First-principles data

At the ωB97X-D3(BJ) level, gaseous WPhCl5⁺ (doublet, cation of: pentachloro(phenyl)tungsten) shows a largest chlorine–tungsten–chlorine bond angle of 174 deg.